DFT results

Crystal, Space group, Functional, Result
AuInS2, Pna21, r²SCAN, calculated density 6.274 g cm⁻³; average nearest-neighbour interatomic distance 2.365 Å; cell parameter a 7.283 Å; lattice constant b 8.239 Å; unit-cell edge length c 6.632 Å; average of the 4 shortest interatomic distances from the Au site 2.660 Å
FeCo₇, Pmmm, r²SCAN, calculated density 8.886 g cm⁻³; average nearest-neighbour interatomic distance 2.468 Å; cell parameter a 2.489 Å; lattice constant b 4.970 Å; unit-cell edge length c 7.074 Å; minimum distance from Co to any other atom 2.459 Å
InAlBSb3, Cc, PBEsol, calculated density 5.405 g cm⁻³; average nearest-neighbour interatomic distance 2.439 Å; cell parameter a 7.350 Å; lattice constant b 12.64 Å; unit-cell edge length c 7.355 Å; interaxial angle β in the conventional cell 111.3 degrees
ordered Hf₀.₂₅Zr₀.₅Ti₀.₂₅Te₂, P2/m, r²SCAN+D3(BJ), calculated density 6.647 g cm⁻³; average nearest-neighbour interatomic distance 2.851 Å; cell parameter a 6.799 Å; lattice constant b 3.932 Å; unit-cell edge length c 13.36 Å; interaxial angle β in the conventional cell 90.06 degrees